DFT results

* Ta2Ca3O8 (No. 15), holes: HSE06 + SOC Seebeck coefficient S at T = 300 K and doping concentration 1e+18 cm⁻³ 730 uV/K, Seebeck coefficient S at T = 300 K and doping concentration 1e+19 cm⁻³ 531 uV/K, Seebeck coefficient S at T = 300 K and doping concentration 1e+20 cm⁻³ 332 uV/K, Seebeck coefficient S at T = 300 K and doping concentration 1e+21 cm⁻³ 127 uV/K